Computed values

We ran r2SCAN+rVV10 on the reaction O-SiH2(NHtBu)* → O-SiH2(NH2)* + Me2C=CH2 (alkene elimination; following O-H* + SiH2(NHtBu)2 → O-SiH2(NHtBu)* + tBuNH2; the grafted Si is bonded to one O of the surface) on α-cristobalite SiO2(101) with 4.9 single Si-OH groups per nm² (lateral cell area of 1.63 nm²) and found that its Bader atomic charge Q(O) of the reacting atom in the transition-state structure is -1.51 e and its Bader atomic charge Q(N) of the reacting atom in the transition-state structure is -1.48 e.